Simulation summary

r2SCAN+rVV10 run on S4F5N3 in P1 finished: magnetic moment = 0.00 Bohr magnetons per atom
rVV10 run on Cs4SnF6 in Imm2 finished: mass density = 4.47 g/cm3
r2SCAN run on CdCs2Br4 in I4/mmm finished: magnetic moment = 0.00 Bohr magnetons per atom
PBE run on Ta4Ni2O11 in P1 finished: maximum magnetic moment on an individual atom = 1.19 Bohr magnetons, J_s = 0.11 T, ferromagnetic stabilization energy relative to the lowest competing magnetic order = 2 meV per magnetic atom
r2SCAN+rVV10 run on La3BiSe3 in Cc finished: magnetic moment = 0.00 Bohr magnetons per atom
r2SCAN+rVV10 run on CrBaS2 in P4/nmm finished: ΔE_f = -1.67 eV/atom
DD-RSH-CAM run on K2P3 in Fmmm finished: calculated energy band gap = 1.86 eV
PBE run on CuCaSr in Fmmm finished: mass density = 3.29 g/cm3, decomposition energy (negative if stable) = 84 meV per atom, cohesive energy (E_coh) = 2.37 eV/atom, D(E_F) = 0.81 per eV per atom